compound, system, theory, remark, ¹⁷O quadrupolar coupling constant C_Q [MHz]
amorphous oxide with a metal composition of In:Ga:Zn = 2:3:1, "O atom (bonded to 3 In at 2.08 to 2.14 Å), defect-free, quenched sample 7", HSE06 on r2SCAN geometries, such values missed their lab check; a learned potential made the glass, 4.62
non-crystalline Ga-Zn oxide of metal composition Ga:Zn = 1:2, "O atom (bonded to 1 Ga and 3 Zn; 2.88 Å from the defect) at interstitial H (charge -1; as a hydroxyl; nearest metals Ga at 2.3 Å, Zn at 2.4 Å, Zn at 2.6 Å, Zn at 2.7 Å and Zn at 3.0 Å)", LAK on r2SCAN geometries, "such values missed their lab check; a learned potential made the glass; metals trap two of the electrons, and in HSE06 such forms are almost never as stable as charge +1; includes a lasting rearrangement of the glass", -2.81